Formula; Symmetry; Case; Theory; Substitution energy [eV]
InGa3Se4; P3m1; point defect Pb_Ga (site 3 of 3), substitution level 1/12; PBE+D3(BJ); 1.56
TaNb3N4; P-6m2; point defect W_Ta, substitution level 1/4; rev-vdW-DF2; 1.53